Calculated properties

When Hf-doped InP (F-43m, 6.1×10²⁰ cm⁻³, 3.12% of In sites substituted) (ordered neutral dopants, r2SCAN+rVV10 lattice parameters of the pristine host, spin-orbit coupling neglected) is calculated with LAK on r2SCAN geometries (remark: not checked against measurements; dopant states pin the Fermi level, so the carrier count is an estimate), the lowest maj.-spin Hf d-level centroid in the CB, E − E_VBM is 1.97 eV, the E_min(Hf d, majority spin, CB) − E_VBM is 1.88 eV, the upper band edge of the lowest majority-channel Hf d state in the conduction band relative to the VBM is 2.07 eV, the electron filling of the lowest-lying majority-spin hafnium d level within the conduction band is 46 % and the fraction on Hf of the lowest Hf d level in the majority-spin conduction band is 57 %.